## Cd₃MgSe₃Te (P3m1, trigonal)
PBEsol results
elastic stiffness c13: 34.00 GPa
elastic stiffness c33: 76.49 GPa
elastic stiffness c44: 11.67 GPa
Poisson's ratio (Hill): 0.366
vL (polycrystal): 3.572 km s⁻¹
S-wave velocity of the polycrystalline material: 1.641 km s⁻¹

## Al2B4As3PSb2 (Cm)
HSE06 results
density ρ: 4.652 g/cc
⟨dNN⟩: 2.169 angstrom
cell parameter a: 19.35 angstrom
b lattice parameter: 3.667 angstrom
unit cell dimension c: 6.352 angstrom
conventional unit cell angle β: 109.2 degrees

## CrB-type tungsten monoboride, +1% uniaxial strain parallel to [001]
r²SCAN+SOC results
electronic density of states near the Fermi level (within about 0.2 eV): 0.377 states/eV per atom
Fermi-surface average of vF: 6.690 10⁵ m/s
E(ε) − E(0): 1.265 meV/atom
uniaxial tensile stress (negative in compression): 4.101 GPa

## Mg3Zr2TiPd6 (Immm)
PET-MAD-S 1.6 (machine-learned potential) results
E_form: -0.7 eV atom⁻¹